First-principles data

[GGA-PBEsol] carbon ditelluride (Pnma) (remark: doubtful: it includes the strain energy of another functional's geometry): formation energy = 1.30 eV/atom
[rVV10] ordered TiS0.5Se0.5Te (R3m): formation energy = -0.86 eV/atom
[rVV10] Fe2PtNiN (P4/mmm): formation energy = -0.12 eV/atom
[revTPSS] Mg2Sc2Hf (I4/mmm) (remark: doubtful: it includes the strain energy of another functional's geometry): formation energy = -0.04 eV/atom